Calculated properties

formula; case; method; result
gaseous Rh(CO)4; name: tetracarbonylrhodium; ωB97M-V//ωB97X-D3(BJ); "carbon 2p content of the orbital vacated by vertical electron removal 35 %; rhodium 4d content of the orbital vacated by vertical electron removal 26 %; oxygen 2p content of the orbital vacated by vertical electron removal 16 %; carbon 2s content of the orbital vacated by vertical electron removal 14 %; proportion of the orbital losing an electron on vertical ionization that is not described by the free atoms' occupied shells 7 %; rms radius of the hole orbital for vertical ionization 2.0 Å"
gaseous TaF5(py); name: pentafluoro(pyridine)tantalum; ωB97M-V//ωB97X-D3(BJ); "carbon 2p content of the orbital vacated by vertical electron removal 97 %; rms radius of the hole orbital for vertical ionization 1.7 Å"
gaseous 4-FC6H4NH2; name: 4-fluoroaniline; ωB97M-V//ωB97X-D3(BJ); "carbon 2p content of the orbital vacated by vertical electron removal 65 %; nitrogen 2p content of the orbital vacated by vertical electron removal 26 %; fluorine 2p content of the orbital vacated by vertical electron removal 5 %; rms radius of the hole orbital for vertical ionization 2.1 Å"
gaseous AlMe3; name: trimethylaluminium (TMA); ωB97M-V//ωB97X-D3(BJ); "carbon 2p content of the orbital vacated by vertical electron removal 78 %; aluminum 3p content of the orbital vacated by vertical electron removal 9 %; hydrogen 1s content of the orbital vacated by vertical electron removal 6 %; carbon 2s content of the orbital vacated by vertical electron removal 5 %; rms radius of the hole orbital for vertical ionization 1.9 Å"
gaseous SnMe4; name: tetramethyltin; ωB97M-V//ωB97X-D3(BJ); "carbon 2p content of the orbital vacated by vertical electron removal 69 %; tin 5p content of the orbital vacated by vertical electron removal 18 %; hydrogen 1s content of the orbital vacated by vertical electron removal 8 %; rms radius of the hole orbital for vertical ionization 1.9 Å"
gaseous HfCpCl3; name: trichloro(cyclopentadienyl)hafnium; ωB97M-V//ωB97X-D3(BJ); "carbon 2p content of the orbital vacated by vertical electron removal 74 %; chlorine 3p content of the orbital vacated by vertical electron removal 18 %; hafnium 5d content of the orbital vacated by vertical electron removal 6 %; rms radius of the hole orbital for vertical ionization 2.1 Å"
gaseous GeH3Me; name: methylgermane; ωB97M-V//ωB97X-D3(BJ); "carbon 2p content of the orbital vacated by vertical electron removal 50 %; germanium 4p content of the orbital vacated by vertical electron removal 26 %; hydrogen 1s content of the orbital vacated by vertical electron removal 20 %; rms radius of the hole orbital for vertical ionization 1.6 Å"
gaseous CH2SH; name: sulfanylmethyl radical; ωB97M-V//ωB97X-D3(BJ); "carbon 2p content of the orbital vacated by vertical electron removal 64 %; sulfur 3p content of the orbital vacated by vertical electron removal 33 %; rms radius of the hole orbital for vertical ionization 1.5 Å"
gaseous CFBrI; name: bromofluoroiodomethyl radical; ωB97M-V//ωB97X-D3(BJ); "carbon 2p content of the orbital vacated by vertical electron removal 44 %; iodine 5p content of the orbital vacated by vertical electron removal 20 %; bromine 4p content of the orbital vacated by vertical electron removal 17 %; fluorine 2p content of the orbital vacated by vertical electron removal 8 %; carbon 2s content of the orbital vacated by vertical electron removal 7 %; rms radius of the hole orbital for vertical ionization 1.8 Å"
gaseous BCl2(OPh); name: dichloro(phenoxy)borane; ωB97M-V//ωB97X-D3(BJ); "carbon 2p content of the orbital vacated by vertical electron removal 88 %; oxygen 2p content of the orbital vacated by vertical electron removal 8 %; rms radius of the hole orbital for vertical ionization 1.9 Å"
gaseous Sn(nBu)Cl3; name: butyltrichlorotin; ωB97M-V//ωB97X-D3(BJ); "carbon 2p content of the orbital vacated by vertical electron removal 40 %; chlorine 3p content of the orbital vacated by vertical electron removal 38 %; hydrogen 1s content of the orbital vacated by vertical electron removal 10 %; tin 5p content of the orbital vacated by vertical electron removal 5 %; rms radius of the hole orbital for vertical ionization 2.4 Å"
gaseous Cu(acac)(CO); name: (acetylacetonato)(carbonyl)copper; ωB97M-V//ωB97X-D3(BJ); "carbon 2p content of the orbital vacated by vertical electron removal 59 %; oxygen 2p content of the orbital vacated by vertical electron removal 35 %; rms radius of the hole orbital for vertical ionization 1.8 Å"
gaseous IrCp(cod); name: (1,5-cyclooctadiene)(cyclopentadienyl)iridium; ωB97M-V//ωB97X-D3(BJ); "carbon 2p content of the orbital vacated by vertical electron removal 70 %; iridium 5d content of the orbital vacated by vertical electron removal 21 %; hydrogen 1s content of the orbital vacated by vertical electron removal 5 %; rms radius of the hole orbital for vertical ionization 2.2 Å"
gaseous IrCp(chd); name: (1,3-cyclohexadiene)(cyclopentadienyl)iridium; ωB97M-V//ωB97X-D3(BJ); "carbon 2p content of the orbital vacated by vertical electron removal 50 %; iridium 5d content of the orbital vacated by vertical electron removal 41 %; rms radius of the hole orbital for vertical ionization 2.0 Å"
gaseous Mg(allyl)2; name: bis(allyl)magnesium; ωB97M-V//ωB97X-D3(BJ); "carbon 2p content of the orbital vacated by vertical electron removal 95 %; rms radius of the hole orbital for vertical ionization 1.8 Å"
gaseous GaMe2(iBu); name: isobutyldimethylgallium; ωB97M-V//ωB97X-D3(BJ); "carbon 2p content of the orbital vacated by vertical electron removal 76 %; gallium 4p content of the orbital vacated by vertical electron removal 10 %; hydrogen 1s content of the orbital vacated by vertical electron removal 8 %; carbon 2s content of the orbital vacated by vertical electron removal 4 %; rms radius of the hole orbital for vertical ionization 2.1 Å"